| Compound | Space group | Theory | Remark | Result |
|---|---|---|---|---|
| ReFeRhGe | F-43m | mBEEF | doubtful | enthalpy of formation 0.2 eV atom⁻¹ |
| Mn4FeIr3 | #139 | r2SCAN | - | elastic stiffness constant C13 138.3 GPa; elastic stiffness constant C33 271.9 GPa; elastic stiffness constant C44 120.5 GPa; highest spin moment of any atom 3.627 Bohr magnetons; Voigt-Reuss-Hill Poisson ratio ν_VRH 0.264; polycrystalline P-wave velocity 4.823 km s⁻¹ |